Computed values

We ran an index that was given by hand on orthorhombic Ag2GeTeS2 [#44] (gap: HSE06, wavelength: 532, pitch: 239, height: 266) (remark: with an index that was given by hand) and found that its efficiency of a flat lens's zone at 532 nm is 19.3 %, its film's refractive index n at 532 nm is 3.00 and its film's extinction coefficient k at 532 nm is 0.38.
We ran Meep, on r2SCAN with the gap of HSE06 on BiGaO3 [Pcca] and found that its efficiency of a flat lens's zone at 532 nm is 38.4 %.
We ran Meep, on r2SCAN with the gap of HSE06 on chalcopyrite copper gallium ditelluride and found that its efficiency of a flat lens's zone at 532 nm is 10.1 %.
We ran Meep, on r2SCAN+rVV10 with the gap of HSE06 on orthorhombic dicalcium silicide [#62] and found that its efficiency of a flat lens's zone at 532 nm is 11.3 %.
When K2La2Ti3O10 [I4/mmm] is calculated with Meep, on r2SCAN with the gap of HSE06, the efficiency of a flat lens's zone at 532 nm is 35.7 %.
When hexagonal Ba3Te2O9 [#194] is calculated with Meep, on r2SCAN with the gap of HSE06, the efficiency of a flat lens's zone at 532 nm is 21.1 %.
When monoclinic SnGeS3 [#14] (gap: HSE06, wavelength: 532, pitch: 239, height: 266) is calculated with an index that was given by hand (remark: with an index that was given by hand), the efficiency of a flat lens's zone at 532 nm is 77.8 %, the film's refractive index n at 532 nm is 2.98 and the film's extinction coefficient k at 532 nm is 0.00.
We ran Meep, on r2SCAN+rVV10 with the gap of HSE06 on rhombohedral magnesium orthotellurate [#148] and found that its efficiency of a flat lens's zone at 532 nm is 15.2 %.